* amorphous Si87Al13 oxynitride with 19% N: a learned potential ρ 2.469 g cm⁻³, atomic density 74.071 atoms/nm³, mean cationic coordination number 4.009
* amorphous Al$_{13.1}$Ta$_{11.7}$Si$_{8.7}$O$_{66.4}$: a learned potential ρ 4.302 g cm⁻³, atomic density 68.413 atoms/nm³, mean cationic coordination number 4.534
* amorphous germanium-antimony-tellurium (36 at.% Ge, 34 at.% Sb and 30 at.% Te): r²SCAN+rVV10 (remark: a learned potential made the glass) ρ 5.750 g cm⁻³, Young's modulus of elasticity 35.000 GPa, average CN 3.183, avg. bond length 2.727 angstrom, energy of formation 0.098 eV per atom
* amorphous Si$_{29.8}$B$_{5.4}$Al$_{3.4}$Sr$_{3.4}$O$_{22.1}$N$_{36}$: r²SCAN+rVV10 (remark: a learned potential made the glass) ρ 2.897 g cm⁻³, Young's modulus of elasticity 138.650 GPa, mean cationic coordination number ⟨CN⟩ 4.111, avg. bond length 1.837 angstrom, energy of formation -1.744 eV per atom